DFT results

RPBE gives the F–vacancy complex in cubic Co (cobalt metal) (Fm-3m, no. 225) (FM order, CN(F–Co) = 9) a vibrational energy ħω of F in the fixed host (lowest of three modes) of 20 meV, a vibrational energy ħω of F in the fixed host (middle of three modes) of 20 meV and a vibrational energy ħω of F in the fixed host (highest of three modes) of 25 meV. DFT-r2SCAN gives an interstitial F atom in cubic Mo<sub>3</sub>Si (trimolybdenum silicide) (Pm-3n, no. 223) (F at its preferred site, with 1 Si and 3 Mo in its coordination shell) a vibrational energy ħω of F in the fixed host (lowest of three modes) of 43 meV, a vibrational energy ħω of F in the fixed host (middle of three modes) of 53 meV and a vibrational energy ħω of F in the fixed host (highest of three modes) of 60 meV. DFT-r2SCAN predicts that an interstitial F atom in hexagonal TaSi<sub>2</sub> (tantalum disilicide) (P6<sub>2</sub>22, no. 180) (another low-energy site, F with 2 Si and 1 Ta neighbors, 1.16 Å from the nearest ideal Si lattice position) has a vibrational energy ħω of F in the fixed host (lowest of three modes) of 29 meV, a vibrational energy ħω of F in the fixed host (middle of three modes) of 40 meV and a vibrational energy ħω of F in the fixed host (highest of three modes) of 54 meV. DFT-r2SCAN predicts that an interstitial F atom in cubic NiAl (nickel monoaluminide) (Pm-3m, no. 221) (F at its preferred site, with 2 Al and 2 Ni in its coordination shell) has a vibrational energy ħω of F in the fixed host (lowest of three modes) of 28 meV, a vibrational energy ħω of F in the fixed host (middle of three modes) of 32 meV and a vibrational energy ħω of F in the fixed host (highest of three modes) of 68 meV. DFT-r2SCAN gives F trapped at a vacancy of Co in CoSi (P213) (F next to 1 Si) a vibrational energy ħω of F in the fixed host (lowest of three modes) of 23 meV, a vibrational energy ħω of F in the fixed host (middle of three modes) of 29 meV and a vibrational energy ħω of F in the fixed host (highest of three modes) of 54 meV. DFT-r2SCAN gives F at a vacancy trap on the Ti sublattice of orthorhombic TiSi (titanium monosilicide) (Pnma, no. 62) (F coordinated by 3 Ti and 3 Si) a vibrational energy ħω of F in the fixed host (lowest of three modes) of 29 meV, a vibrational energy ħω of F in the fixed host (middle of three modes) of 31 meV and a vibrational energy ħω of F in the fixed host (highest of three modes) of 37 meV.